We ran r2SCAN with HSE06 band edges on the NbNi3–InGaP2(001) interface (remark: this method failed its lab check) and found that its electron barrier is 0.98 eV and its hole barrier is 0.76 eV.
When the ErBi–c-BN(110) interface is calculated with r2SCAN, the interface energy is 2.81 J/m².